amorphous Si3N4 surface with 4.3 NH2 nm⁻² and 4.3 NH nm⁻², reaction N-H* + AlEt3 → N-AlEt2* + C2H6 (AlEt3 = triethylaluminium), 1.16 nm² periodic slab, gas held at 10 Pa | transition-state theory on ωB97M-V//r2SCAN+rVV10 (remark: r2SCAN+rVV10 missed its lab check on sticking probabilities; its edge-sharing tetrahedra may be unusually reactive; one patch of a glass that a learned potential made; the slab has a lower form) | kB T² d ln k/dT for the reaction from the adsorbed state at 250 °C 1.08 eV | lg(k/s⁻¹) for the reaction starting from the adsorbed state, 250 °C 1.9 | log10(k_−1/s⁻¹) for the reverse step at 250 °C -0.4 | log10 of the reaction probability at 250 °C -0.7